Calculations on a shorted metal-ferroelectric-metal structure of Pca2_1 Hf0.5Zr0.5O2(001) with Mo(110) as top and bottom electrodes (8 cation planes thick, ordered alloy, bcc Mo strained to fit the film, abrupt single-domain model, polarization counted from cubic fluorite, with 1 O removed for each outermost cation at its top interface, polarized away from the top interface) with PBEsol on r²SCAN+rVV10 geometries (remark: not checked against measurements) yield an Ez in the film (+z along the out-of-plane polarization) of 0.8 MV/cm.
Calculations on a tetragonal P4mm PbTiO3(001) ferroelectric capacitor with Pt(001) electrodes under short-circuit boundary conditions (17 cation planes thick, ending in TiO2, fcc Pt strained to fit the film, abrupt single-domain model) with PBEsol on r²SCAN+rVV10 geometries (remark: not checked against measurements; a band edge may be pinned at the Fermi level) yield an Ez in the film (+z along the out-of-plane polarization) of -1.4 MV/cm.
With RPBE on r²SCAN+rVV10 geometries, we obtain for a shorted metal-ferroelectric-metal structure of Pca2_1 Hf0.5Zr0.5O2(001) with W(110) as top and bottom electrodes (single-domain ordered alloy 8 cation planes thick, atomically sharp interfaces, body-centered cubic tungsten strained to the film, top contact with yttrium replacing every outermost cation and 1/2 oxygen removed per replaced cation, polarization measured from cubic fluorite and directed toward that contact) (remark: not checked against measurements) an Ez in the film (+z along the out-of-plane polarization) of -1.9 MV/cm.
Calculations on a shorted capacitor of wurtzite AlN (0001) between NbN(110) electrodes (8 cation planes thick, rock-salt NbN strained to fit the film, abrupt single-domain model) with TASK on r²SCAN+rVV10 geometries (remark: not checked against measurements) yield an Ez in the film (+z along the out-of-plane polarization) of -4.8 MV/cm.
Calculations on a shorted thin-film capacitor of wurtzite-structured Al0.75Y0.25N(0001) with N-terminated NbN(111) as top and bottom electrodes (single-domain film of 8 cation layers, zigzag-chain ordering of the minority cation, abrupt interfaces, rocksalt NbN coherently strained to the film) with LDA on r²SCAN+rVV10 geometries (remark: not checked against measurements; the electrode is strained by up to 7.4%; an electrode reconstructed) yield an Ez in the film (+z along the out-of-plane polarization) of -1.5 MV/cm.
Calculations on the short-circuited TaN(111)/Pca2_1-Hf0.5Zr0.5O2(001)/TaN(111) heterostructure with each electrode terminated by its Ta plane (d = 6 cation planes, ordered cation sublattice, B1-phase TaN strained to be commensurate with the film, one domain, abrupt junctions, P referred to the cubic fluorite parent phase) with TASK on r²SCAN+rVV10 geometries (remark: not checked against measurements; the film is so thin that its interfaces distort its middle; an electrode reconstructed) yield an Ez in the film (+z along the out-of-plane polarization) of 5.4 MV/cm.
With RPBE on r²SCAN+rVV10 geometries, we obtain for a shorted thin-film capacitor of wurtzite-structured Al0.75Y0.25N(0001) with Si-terminated CoSi2(111) as top and bottom electrodes (8 cation planes thick, ordered alloy with zigzag chains of the rarer cation, fluorite-type CoSi2 strained to fit the film, abrupt single-domain model) (remark: not checked against measurements; an electrode reconstructed) an Ez in the film (+z along the out-of-plane polarization) of 3.0 MV/cm.
With RPBE on r²SCAN+rVV10 geometries, we obtain for a short-circuited metal-insulator-metal stack (metal: Al(111), insulator: wurtzite Al0.67Sc0.33N(0001)) (8 cation planes thick, ordered alloy with zigzag chains of the rarer cation, fcc Al strained to fit the film, abrupt single-domain model, with 1 N removed and 1 O added for each outermost cation at its top interface, polarized away from the top interface) (remark: not checked against measurements) an Ez in the film (+z along the out-of-plane polarization) of 2.6 MV/cm.
Calculations on a short-circuited metal-insulator-metal stack (metal: W(110), insulator: wurtzite GaN(0001)) (8 cation planes thick, bcc W strained to fit the film, single domain) with r²SCAN+rVV10 (remark: not checked against measurements; an interface reacted; a band edge is near the Fermi level in r2SCAN+rVV10, so carriers may spill into the film) yield an Ez in the film (+z along the out-of-plane polarization) of 5.9 MV/cm.
With self-consistent HSE06 on r²SCAN+rVV10 geometries, we obtain for a shorted thin-film capacitor of wurtzite-structured GaN(0001) with N-terminated TaN(111) as top and bottom electrodes (single-domain film of 8 cation layers, sharp interfaces, rocksalt TaN electrodes strained to the film lattice) (remark: not checked against measurements; an electrode reconstructed; a hybrid is unreliable in the metal) an Ez in the film (+z along the out-of-plane polarization) of -2.7 MV/cm.
With r²SCAN+rVV10, we obtain for the short-circuited NbN(111)/Pca2_1-Hf0.5Zr0.5O2(001)/NbN(111) heterostructure with each electrode terminated by its Nb plane (d = 8 cation planes, ordered cation sublattice, B1-phase NbN strained to be commensurate with the film, one domain, abrupt junctions, P referred to the cubic fluorite parent phase) (remark: not checked against measurements; an electrode reconstructed) an Ez in the film (+z along the out-of-plane polarization) of -3.7 MV/cm.
With LDA on r²SCAN+rVV10 geometries, we obtain for a shorted metal-ferroelectric-metal structure of Pca2_1 Hf0.5Zr0.5O2(111) with Ru(0001) as top and bottom electrodes (6 cation planes thick, ordered alloy, hcp Ru strained to fit the film, abrupt single-domain model, polarization counted from cubic fluorite, with 1/2 O removed for each outermost cation at its top interface, polarized away from the top interface) (remark: not checked against measurements) an Ez in the film (+z along the out-of-plane polarization) of 2.4 MV/cm.
With r²SCAN+rVV10, we obtain for a short-circuited metal-insulator-metal stack (metal: Pt(001), insulator: wurtzite Al0.67Sc0.33N(0001)) (8 cation layers thick, ordered alloy with minority cations in zigzag chains, fcc Pt strained to match the film, abrupt interfaces, single domain) (remark: not checked against measurements; the electrode is strained by up to 5.8%) an Ez in the film (+z along the out-of-plane polarization) of 1.2 MV/cm.
Calculations on a tetragonal P4mm BaTiO3(001) ferroelectric capacitor with Pt(001) electrodes under short-circuit boundary conditions (17 cation planes with BaO outermost, ε_biaxial = -1%, Pt in the fcc structure strained to the film's in-plane cell, sharp-interface monodomain model) with r²SCAN+rVV10 (remark: not checked against measurements) yield an Ez in the film (+z along the out-of-plane polarization) of 1.4 MV/cm.
Calculations on a short-circuited Al(111)/Hf0.5Zr0.5O2(111)/Al(111) capacitor with the film in the ferroelectric Pca2_1 phase (6 cation layers, ordered cation arrangement, fcc aluminum pseudomorphic to the film, single ferroelectric domain, abrupt junctions, P relative to centrosymmetric cubic fluorite) with RPBE on r²SCAN+rVV10 geometries (remark: not checked against measurements) yield an Ez in the film (+z along the out-of-plane polarization) of 0.5 MV/cm.
With RPBE on r²SCAN+rVV10 geometries, we obtain for a (001)-oriented SrRuO3/P4mm-PbTiO3/SrRuO3 heterostructure with RuO2-terminated electrodes under short-circuit boundary conditions (film: 25 cation layers, termination: PbO, electrodes: SrRuO3 (cubic perovskite) strained to the film, model: abrupt single-domain) (remark: not checked against measurements; carriers spilled into the film in r2SCAN+rVV10, so barriers and fields reflect a pinned band edge, not the interface) an Ez in the film (+z along the out-of-plane polarization) of -2.5 MV/cm.